Computed values

We ran DFT (LDA) on a sheet of ordered ZrSe1.5S0.5 (Cm, monoclinic) (2L) and found that its VBM depth below vacuum is 5.81 eV. When Co2NiSi6(1 0 0) (I4/mmm, tetragonal) (film thickness 7.6 Å) is calculated with DFT-PBE, the work function Φ is 4.98 eV.